formula	symmetry	measured	theory	remark	formation energy [eV per atom]
RuCo4Si10	I4/mmm	-	PBEsol	doubtful: it includes the strain energy of another functional's geometry	-0.51
monoclinic SnGe$_{4}$SiN$_{8}$	Pm, monoclinic	-	PBEsol	doubtful	-0.26
trigonal intermetallic PtCuAl	P3m1, trigonal	-	PBE	doubtful: it includes the strain energy of another functional's geometry	-0.33
trigonal yttrium indium gallium selenide (Y$_{2}$InGaSe$_{6}$)	P$\bar{3}$m1, trigonal	-	PET-MAD-S 1.6 (machine-learned potential)	-	-1.03
orthorhombic MnFeSiO$_{4}$	P2$_{1}$2$_{1}$2$_{1}$, orthorhombic	-	PBE+U	-	-2.44
tetragonal barium hafnium lead oxide (Ba$_{2}$HfPbO$_{6}$)	P4/mmm, tetragonal	-	PBE	-	-2.52
trigonal tantalum hafnium nitride (TaHfN)	P31m, trigonal	-	PET-OMAD-S (machine-learned potential)	-	-1.26
tetragonal niobium tungsten molybdenum silicide (NbWMoSi$_{6}$)	I4mm, tetragonal	-	PBE	-	-0.43
monoclinic tungsten vanadium silicide (W$_{3}$VSi$_{8}$)	P2/m, monoclinic	-	r2SCAN	-	-0.33
hexagonal BP	P$\bar{6}$m2, hexagonal	BP (phase not stated): formation enthalpy = -27.6 kcal/mol (298 K, crystalline, fluorine bomb calorimetry)	MACE-MPA-0 (machine-learned potential)	doubtful: it includes the strain energy of another functional's geometry	0.00
trigonal SnGe$_{7}$Si$_{4}$	P3m1, trigonal	-	LDA	doubtful: it includes the strain energy of another functional's geometry	0.07
TiVCd	I4mm	-	r2SCAN	doubtful: it includes the strain energy of another functional's geometry	0.11
rhombohedral aluminum indium nitride (AlInN$_{2}$)	R$\bar{3}$m, rhombohedral	-	SCAN	doubtful: it includes the strain energy of another functional's geometry	-0.51
orthorhombic intermetallic Ni$_{4}$AuCuSn$_{2}$	Amm2, orthorhombic	-	PET-OMat-S (machine-learned potential)	-	-0.10
hexagonal MoSiC$_{2}$	P6$_{3}$mc, hexagonal	-	PBEsol	-	0.28
NbSn3Se8	P-6m2	-	PBE	doubtful: it includes the strain energy of another functional's geometry	-0.22